Computed values

GaN, hydrogen–vacancy defect pair (Hᵢ–V_Ga), charge +1, spin 3/2, about Cs symmetry, nucleus: Ga with 4 N at 1.93 to 1.95 Å, 1.94 Å from the atom with the most spin, mean of 2 alike; r²SCAN on HSE06 geometries (remark: a state with opposed spins is lower; the ground state is unsure); ⁶⁹Ga quadrupole coupling constant 12.2 MHz; spin density integrated over the atom's Voronoi cell -0.006 electrons